First-principles data

rutile magnesium fluoride, gallium substituting for magnesium
functional: r2SCAN with HSE06 band edges
remark: the host's gap may be too narrow; this method missed its lab check
ε(+1/-1) − Ev: 6.99 eV
Ec − ε(+1/-1): 2.48 eV